Calculated properties

Calculations on triclinic Ge2Al3GaO8 (No. 1) with HSE (remark: doubtful: it includes the strain energy of another functional's geometry) yield a ΔE_mix vs. Ama2 GeGa2O4 and Ama2 GeAl2O4 of 1.392 meV/atom.